DFT results

Y₄PdPtN₄ [No. 65] was studied in PBEsol, where its volume per atom equals 14.7 A^3/atom. Within HSE06, C10H10FeN4O10 [P-1] (at 4.5 GPa) is found to have a me* of 2.22 m_e. Measurements on unstrained Ga2S3 (Cc) find a band gap of 3.2 eV. Within r²SCAN, Ga2S3 [I41md] (+2% uniaxial strain along [001], other dimensions held) is found to have a calculated direct gap Eg,dir of 3.004 eV. Co₂Pt₃Ni₃ [No. 8] was studied in PET-OMat-S (machine-learned potential), where its formation enthalpy equals -0.02 eV per atom.